Task: estimate the RPBE result for Al4/W(110) (best structure from the search, no reaction with the substrate) (remark: the same calculation in r2SCAN+rVV10 missed its lab check).
Answer: −E_form per atom of the adsorbed cluster, relative to isolated adatoms (positive = stable) 0.31 eV, energy to remove one atom from the cluster as an isolated adatom 0.52 eV, E_f/atom, referenced to the bulk metal -0.72 eV, Eb = (E_slab + n E_atom − E_cluster/slab)/n 3.88 eV and splitting energy into 2-atom + 2-atom adsorbed clusters 0.55 eV

Task: estimate the transition-state theory on HSE06-D3(BJ)//r²SCAN+rVV10 result for the reaction C2H5O* → C2H4O + H* at a full inhibitor layer of ethanol (bound by EtOH + OH* → C2H5O* + H2O; 3.4 per nm²) on amorphous MoO3 with 4.1 OH per nm² (a model of molybdenum's native oxide) (1.46 nm² cell) (remark: r2SCAN+rVV10 missed its lab check on layers' densities and losses; an upper limit; from a constrained structure, not a true saddle; one patch of a glass that a learned potential made; the loss may only thin the layer; with estimated vibrations).
Answer: log₁₀ of the net reaction rate per surface site (s⁻¹) at 150 °C, side reactions ignored -0.6, log₁₀ of the net reaction rate per surface site (s⁻¹) at 250 °C, side reactions ignored 2.1, log₁₀ of the net reaction rate per surface site (s⁻¹) at 350 °C, side reactions ignored 3.9 and log₁₀ of the net reaction rate per surface site (s⁻¹) at 450 °C, side reactions ignored 5.3

Task: estimate the ωB97M-V//ωB97X-D3(BJ) result for the gas-phase dissociation Ir(OMe)3⁺ → Ir(OMe)2 + OCH3⁺ (rearranged) (remark: not checked against measurements; a ground state's spin is unsure).
Answer: dissociation energy at 0 K 2.06 eV

Q: What does HSE06 ΔSCF on r²SCAN+rVV10 geometries give for a C atom (bonded to H and 2 C; one of 5 alike) of intact adsorbed MgCp2 on clean α-Al2O3(0001) surface (coverage = 0.73/nm2) (remark: its lab check passed, but had no case like this; partly dissociated, with a bond stretched by over 18%)?
A: The C 1s BE (vs. E_vac of the adsorbate-free surface, one-point calibration to experiment) is 288.94 eV.

Task: estimate the r²SCAN-D4//rev-vdW-DF2 result for solid Rh(C6H10O)(C5H5) (C6H10O has SMILES C=CCOCC=C) (hypothetical molecular crystal, P21/c, primitive cell containing 4 f.u., structure prototype: the Co analog) (remark: the same calculation in rev-vdW-DF2 missed its lab check on differences between like compounds).
Answer: magnitude of the static lattice energy (vibrations neglected) 97.4 kJ mol⁻¹, enthalpy of sublimation at 298 K, estimated as the static sublimation energy minus 2RT 92.4 kJ mol⁻¹ and D4 contribution to ΔE_sub (static) 58.8 kJ mol⁻¹

Q: What does PBE0-D3(BJ) give for the gas-phase reaction Ge(NMe2)(OH)3 → Ge(OH)3 + NMe2?
A: The reactant Ge-N distance to the leaving group is 1.796 Å, the total Wiberg-Mayer bond index to the leaving ligand is 0.86, the relaxed force constant of the bond that breaks is 360 N/m, the net charge on the dissociating ligand in the undissociated reactant from Bader analysis is -0.50 e and the unrelaxed electronic dissociation energy is 324 kJ mol⁻¹.

Q: What does r²SCAN-D4//PBE0-D3(BJ) give for the gas-phase reaction WCl5(CO) → WCl5 + CO (remark: this method missed its lab check; spin-orbit coupling is treated only roughly)?
A: The bond-breaking enthalpy at 298 K is 56.3 kJ mol⁻¹.

Q: What does ωB97M(2)//PBE0-D3(BJ) give for the gas-phase reaction SiF4(NH2Me) → SiF4 + MeNH2 (remark: not checked against measurements)?
A: The bond-breaking enthalpy at 298 K is 47.6 kJ mol⁻¹.

Q: What does DFT (PBEsol) give for vacancy-mediated cobalt diffusion on the ruthenium sublattice in hcp elemental ruthenium (path: the lowest for long-range travel) (remark: a rival form or path lies close; this method missed its lab check)?
A: The diffusion barrier at -1.5% volume change under isotropic (hydrostatic) strain is 2.143 eV, the diffusion barrier at +1.5% volume change under isotropic (hydrostatic) strain is 2.026 eV, the Em at -2% biaxial (001) in-plane strain is 2.199 eV, the Em at +2% biaxial (001) in-plane strain is 1.910 eV, the migration energy at -1% strain under uniaxial stress along [100], most favorable orientation is 2.066 eV and the migration energy at +1% strain under uniaxial stress along [100], most favorable orientation is 2.030 eV.

Q: What does r²SCAN ΔSCF give for In-Ga-Zn oxide (amorphous, 3:2:1 metal atomic ratio) (quenched sample no. 1, free of defects) (remark: such values missed their lab check; a learned potential made the glass)?
A: The Δ[EB(O 1s) − EB(In 3d)] (mean binding energies, relative to crystalline In2O3) is 0.12 eV, the change in mean [BE(O 1s) − BE(Ga 2p)] vs. crystalline β-Ga2O3 is -0.42 eV and the Δ[EB(O 1s) − EB(Zn 2p)] (mean binding energies, relative to crystalline ZnO) is -0.37 eV.

Q: What does rev-vdW-DF2 give for 2L H-MoTe2 (parallel, AbA BcB → AbA CaC sliding) (+4% equibiaxial strain, bottom-up stacking notation, uppercase anions) (remark: not checked against measurements; sensitive to the choice of valence shells)?
A: The shear domain wall energy (Frenkel-Kontorova model) is 0.861 eV/nm, the tensile domain wall energy (Frenkel-Kontorova model) is 1.403 eV/nm and the Frenkel–Kontorova width of a tensile-type domain wall is 4.37 nm.

Task: estimate the rev-vdW-DF2//r²SCAN+rVV10 result for MoCl5 adsorbed on a full inhibitor layer of trimethoxy(propyl)silane (bound by Si(nPr)(OMe)3 → SiC6H15O3* + ½ H2; 1.8 per nm²) on clean Pt(111) (A = 1.67 nm² per cell) (remark: not checked against measurements; it binds more strongly between the inhibitors; the adsorbed precursor is ionized, so this holds only at about one per cell).
Answer: molecular ΔE_ads (negative for binding) -1.12 eV